Simulation summary

Crystal; Space group; System; Functional; Remark; Result; measured
antimony oxysulfide; Cmc2_1; -; rVV10; doubtful: it includes the strain energy of another functional's geometry; formation energy from the elements -0.65 eV atom⁻¹; -
Ba3HfTi2O9; P-3m1; Ga substituting for Ti, 1 in 6; r²SCAN+D3(BJ); -; largest atomic spin magnetic moment 0.056 Bohr magnetons; -
YSc4Pd5; P4/mmm; (101) face, 6.5 Å thick film; GGA-PBEsol; -; surface energy σ 1.69 J m⁻²; -
Ag2In; Cmcm; (001) face, 12.0 Å thick film; GGA-PBEsol; -; workfunction 4.37 eV; -
ZnO; I4/m; (110) surface, 17.4 Å film; HSEsol; -; computed lowest direct bandgap 2.849 eV; bulk ZnO (P63mc): band gap = 3.3 eV (298 K)
CsCdAs; P4/nmm; (100) face, 9.2 Å thick film; r²SCAN; -; surface energy σ 0.37 J m⁻²; -
magnesium aluminium oxide; R3m; -; HSE; -; computed electronic band gap 6.49 eV; -
Ca2Zn2As3; P-1; As_Ca× (10-fold site), 28-atom supercell, referenced to the pure elements; PET-OMAD-S (machine-learned potential); -; formation enthalpy 3.72 eV; -